Calculated properties

TlGa2I3 [I4/mmm, no. 139] by r2SCAN+rVV10 → mean electron mass 0.35 m_e
Cs2VSeS2 [C2/m, no. 12] by r2SCAN+rVV10 → mean electron mass 3.80 m_e
Rb4Y3PuTe8 [R-3m, no. 166] by r2SCAN+rVV10 → mean electron mass 20.00 m_e
NaBOB (NaBC4O8) [Cmcm, no. 63] by DFT-r2SCAN → mean electron mass 5.30 m_e
RbTiSbO4 [P21/m, no. 11] by DFT-r2SCAN → mean electron mass 1.90 m_e
Hg2Zn2OF6 [Fd-3m, no. 227] by DFT-r2SCAN → mean electron mass 0.38 m_e
FrLiCu2Cl4 [I222, no. 23] by r2SCAN+rVV10 → mean electron mass 0.59 m_e
RbTlW2O8 [P-3m1] by DFT-r2SCAN → mean electron mass 7.80 m_e
K2TlAl3F12 [R-3m] by DFT-r2SCAN → mean electron mass 1.80 m_e
AgCd2TeO6 [P1, no. 1] by DFT-r2SCAN → mean electron mass 7.10 m_e
ammonium bromide (NH4Br) [P-43m, no. 215] by r2SCAN+rVV10 → mean electron mass 0.34 m_e
Sr2PdTiO6 [I4/m, no. 87] by DFT-r2SCAN → mean electron mass 0.38 m_e